First-principles data

1. dicobalt boride (Co2B) [I4/mcm, no. 140], (100) surface plane, 7.4-Å-thick slab: r2SCAN (remark: doubtful: it includes the strain energy of another functional's geometry) surface energy per unit area 3.35 J m-2
2. W8V [I4/mmm, no. 139], (100) surface plane, 4.7-Å-thick slab: r²SCAN+rVV10 surface energy per unit area 4.59 J m-2
3. Ru2Ir2Co [R3m], (11-20) surface, 8.0 Å film: MACE-MPA-0 (machine-learned potential) surface energy per unit area 2.72 J m-2
4. Sn2CdAs2 [R-3m, no. 166], (11-20) surface plane, 6.1-Å-thick slab: r2SCAN surface energy per unit area 0.58 J m-2